## Os2Si (P-3m1)
r2SCAN+rVV10 results
magnetic moment: 0.00 μB/atom

## NaLa4Pd15 (R3m)
r2SCAN results
magnetic moment: 0.00 μB/atom

## LuCo2P2 (I4/mmm)
r2SCAN results
magnetic moment: 0.00 μB/atom

## K2PtAg3 (P63/mmc)
r2SCAN+rVV10 results
magnetic moment: 0.00 μB/atom